DFT results

r²SCAN run on Pd2Cu6Ge (C2/m, no. 12) finished: Re(ε) at 633 nm = -9.9, imaginary relative permittivity (2nk) at 633 nm = 16